{"formula": "(10-11) hexagonal VNi6Ge6 surface", "sg": "P6/mmm, hexagonal", "case": "7.5-Å-thick slab", "xc": "r²SCAN", "E_vac − E_F [eV]": 4.8}
{"formula": "SrZn2Sn2", "sg": "P21/m", "case": "(100) surface, 18.7 Å film", "xc": "r²SCAN", "E_vac − E_F [eV]": 3.6}